According to r²SCAN, C2Pa2Re [I4/mmm, #139] has a calculated energy band gap of 0.00 eV. At the r²SCAN level, CuNi6O12 [I-4m2] shows a formation energy per atom of -0.92 eV per atom. At the linear response in r2SCAN level, C3Nb2Zr [P4/nmm, #129] (spin-orbit: if heavy) shows an electron-phonon mass enhancement parameter λ of 1.07. At the AMSET without the carriers' screening of phonons (r2SCAN's bands fitted to HSE06's, with spin-orbit coupling) level, α-trimagnesium diantimonide shows a μ_e (AMSET, 300 K) of 201 cm²/(V s), a peak n-type thermoelectric power factor S²σ at 300 K from AMSET of 21.9 μW/(cm K²), an n-type Seebeck coefficient S (10¹⁹ cm⁻³, 300 K, AMSET) of -249 μV/K, a maximum n-type thermoelectric figure of merit at 300 K for an assumed κ_L of 0.44, an electron mobility μ_e at 300 K along the second-highest-mobility axis (AMSET) of 199 cm²/(V s) and a 1/τ_POP (electrons, pure crystal, 300 K) of 40.5 per ps. In the lab, it shows an electron mobility of 19 cm²/(V s) (hexagonal, 300 K). According to rev-vdW-DF2, BiPo2Te2 [R-3m, #166] has a mean atomic volume of 35.0 Å3/atom. At the r2SCAN+rVV10 level, an Au11Ga20K(0001) slab [P-3m1, #164] (differently terminated) shows a surface energy per unit area of 0.65 J/m². At the r²SCAN level, Al3Fe2Si [Fd-3m, #227] shows an ω_p,mid/ω_p,max (principal values) of 1, a flat-surface solar absorptance of 49 %, a daylight transmittance at a film thickness of 10 nm of 25 %, a localized surface plasmon resonance quality factor −ε_1/ε_2 at 800 nm of 0.00, a R(800 nm) of 57 % and an absolute reflectance anisotropy between polarizations at 800 nm of 0 points. According to HSE, CsGa5Sb6 [P4_2/nnm, #134] has a calculated smallest direct band-gap energy E_g,dir of 1.11 eV.